{"compound": "monoclinic Zn₂Pd₂Mg₇", "space_group": "C2/m, No. 12", "method": "r²SCAN", "average Bader charge of Mg [e]": 1.39, "average Bader charge of Pd [e]": -3.34, "average Bader charge of Zn [e]": -1.53}
{"compound": "triclinic CuRuO₅As", "space_group": "P-1, No. 2", "method": "r²SCAN", "average Bader charge of Cu [e]": 1.13, "average Bader charge of Ru [e]": 1.69, "average Bader charge of As [e]": 2.78, "average Bader charge of O [e]": -1.12}
{"compound": "tetragonal GaIr₄Sc₅", "space_group": "P4/mmm, No. 123", "method": "r²SCAN", "average Bader charge of Sc [e]": 1.60, "average Bader charge of Ir [e]": -1.72, "average Bader charge of Ga [e]": -1.13}
{"compound": "La3RhIn3Si2", "space_group": "P-62m", "method": "r²SCAN", "average Bader charge of La [e]": 1.38, "average Bader charge of Rh [e]": -1.21, "average Bader charge of In [e]": -0.06, "average Bader charge of Si [e]": -1.38}